First-principles data

- MgCd4ZnTe6 in No. 156: MACE-MPA-0 (machine-learned potential) shear modulus (Hill average) 12.64 GPa, Young's modulus (Hill average) 33.85 GPa, elastic constant C11 52.54 GPa, elastic constant C12 29.46 GPa, elastic constant C13 21.47 GPa, elastic constant C33 65.37 GPa
- Ga3Al5Sb8 in No. 160: PET-MAD-S 1.6+D3(BJ) (machine-learned potential) shear modulus (Hill average) 26.87 GPa, Young's modulus (Hill average) 68.77 GPa, elastic constant C11 93.40 GPa, elastic constant C12 33.82 GPa, elastic constant C13 28.31 GPa, elastic constant C33 100.4 GPa